polar orthorhombic (Pca21) Hf0.5Zr0.5O2 with Be on 3.12% of the cation sites and compensating vacancies on 1.56% of the O sites ((111) film at 0% biaxial strain, one quasi-random Zr16Hf15BeO63 cell, single domain, axis 1 the long one and 3 along the polarization as counted from fluorite) was studied in r2SCAN+rVV10 (remark: not checked against measurements), where its elastic stiffness C44 equals 86 GPa, its elastic stiffness C55 equals 81 GPa and its elastic stiffness C66 equals 117 GPa. Within LAK on r2SCAN geometries, an In atom (bonded to 5 O; 3.05 Å from the defect) at interstitial H (charge -1; as H on metal; nearest metals Zn at 1.6 Å, In at 2.1 Å, In at 3.1 Å, In at 3.6 Å and Zn at 3.6 Å) in indium zinc oxide (amorphous, 2 In per 1 Zn) (remark: such values missed their lab check, which had only other elements; a learned potential made the glass; usually not the lowest form at this charge) is found to have a C_Q (e²qQ/h) of ¹¹⁵In of 243 MHz. Within r2SCAN+rVV10, a free-standing (011) film of 8 cation layers cut from monoclinic (P21/c) HfO2 (with 5 H2O taken up on each face per 37 Å² cell) (remark: not checked against measurements) is found to have a ⟨M–OH⟩ bond length for surface OH shared by 3 metal centers of 2.26 Å, an average Bader charge per surface OH group with 3 cation neighbors of -0.70 e, a mean Bader charge of surface H2O species with no bonded cation neighbors of 0.00 e, an average metal–H2O bond length of surface μ_1-H2O of 2.30 Å and an avg. H2O Bader charge (at the surface, bound to 1 cation) of -0.01 e. Within r2SCAN+rVV10 + harmonic transition-state theory on rescaled r2SCAN geometries and vibrations, hydrogen interstitial migration in titanium aluminide (TiAl) [No. 123] (without tunneling correction, along the fastest diffusion direction, parallel to the (001) plane, p(H2) = 1 bar, dilute-solution approximation, compound formation ignored) (remark: not checked against measurements; run without spin, though r2SCAN would give the crystal moments; beyond the dilute limit, so only a formal value) is found to have a log₁₀[Φ/(atoms m⁻¹ s⁻¹)] at 100 °C of 13.4. Within r2SCAN+rVV10, the reaction Zr* + 4 F* + 4 Ga(NMe2)3(g) → Zr vacancy + Zr(NMe2)4(g) + 4 GaF(NMe2)2(g) at a top Zr atom (originally bonded to already come out onto the surface, 6.4 Å from its site, and has 6 F) on F-terminated m-ZrO2(-111) (18.0 F nm⁻²) (surface: rebuilt, cell area: 1.33 nm²) (remark: this method missed its lab check on which materials etch; the surface has many rebuilt forms, and lower ones may exist; the surface is metastable, as it has a lower form) is found to have an overall reaction energy, normalised to the number of atoms removed of 4.50 eV. Within transition-state theory on RPBE//r2SCAN+rVV10, the reaction PH3(g) → PH2* + H* (dissociative adsorption; PH2 goes to the Si atom and H to the C atom) at two bonded surface atoms (bare Si and bare C) on otherwise H-covered 4H-SiC(11-20) (1.07 nm² cell) (remark: r2SCAN+rVV10 missed its lab check on barriers) is found to have a base-10 logarithm of the per-site rate (s⁻¹, per free site) of barrier crossing from the gas at 1 Torr and 1100 °C of 1.5, a base-10 logarithm of the per-site rate (s⁻¹, per free site) of barrier crossing from the gas at 1 Torr and 1350 °C of 1.8 and a base-10 logarithm of the per-site rate (s⁻¹, per free site) of barrier crossing from the gas at 1 Torr and 1600 °C of 2.0. Within r2SCAN on r2SCAN+rVV10 geometries, a surface In atom (bonded to 4 O, and to Cl of the adsorbate; 0.8 Å below the adsorbate-free surface's top heavy atom) beside the adsorbed product of the step HfCl4 → HfCl3* + Cl* on clean In2O3(111) (bixbyite, space group Ia-3) (adsorbed at an areal density of 0.56/nm²) (remark: the product may have lower forms) is found to have a net Bader charge of the indium atom in the ground state of 1.88 e and a final-state partial charge on In from Bader analysis, including the charge of the core hole of 2.28 e. An I atom (bonded to 2 Zr of the surface) of reacted SiH2I2 (split into SiH2 (on O and Zr), I (on Zr) and I (with no bond to the surface)) on hydroxylated m-ZrO2(-111) at a bridging OH coverage of 4.5 nm⁻² (adsorbed at an areal density of 0.75/nm²) was studied in HSE06 ΔSCF on r2SCAN+rVV10 geometries (remark: its lab check passed, but had no case like this; other products may be lower), where its binding energy Eb of the iodine 3d5/2 level with respect to the vacuum level of the surface without adsorbates (calibrated to one measured line) equals 623.51 eV. the gas-phase reaction SiCl(CH3)3 + Si(NH2)3 → Si(CH3)3 + SiCl(NH2)3 (second reactant: a molecular model of a K centre, which is a threefold Si with an unpaired electron; surface modeled: silicon nitride) was studied in ωB97X-D3(BJ), where its R_Si–Cl (reacting bond in reactant 1) equals 2.08 Å, its BO_Mayer(Si–Cl) of the reacting bond in reactant 1 equals 1.09 and its q(Si) (Hirshfeld, reactant 1) equals 0.39 e. the aqueous cleavage of the Si-N bond of SiF3-NHSiH3 (a cluster model of silicon nitride) by NH2OH (by its O) (3 additional explicit water molecules, 1 M etchant, associative mechanism) was studied in r2SCAN-D4/SMD//B3LYP-D4 (remark: this method missed its lab check; no saddle was found, so a constrained structure stands in for it), where its Gibbs free energy change at 25 °C from the separated reactants to transition state 1 (Si-O bond-forming step) equals 23.2 kJ mol⁻¹. Within HSE06, the polar Pca2₁ phase of HfO2 with 6.25 cat.% La and 3.12 cat.% Mo (mechanically free, single Hf29La2MoO64 SQS, monodomain, long axis as 1, polarization as 3, sign of P taken from the fluorite reference) (remark: not checked against measurements) is found to have an e33 of -1.62 C/m², an e31 of -2.72 C/m², an e32 of -1.73 C/m², an e15 of -0.53 C/m² and an e24 of 0.38 C/m². Within PBEsol, TiO2 in the rutile structure with Ti partially replaced by Ba and Ta (1 and 2, respectively, in 8 formula units) (energetically preferred among the configurations studied, no residual stress, space group No. 8 (Cm), a ≤ b (ideal rutile host axes), monodomain at 0 K with strain held fixed) (remark: the same calculation in r2SCAN+rVV10 missed its lab check; the rutile cell is probably only metastable; the rutile cell is partly reconstructed; undoped rutile TiO2 comes out much too soft) is found to have an average total (electronic + ionic) dielectric constant of 26.0, an a-axis static dielectric constant of 25.1, a static relative permittivity along the b axis of 25.1 and a c-axis static dielectric constant of 27.9.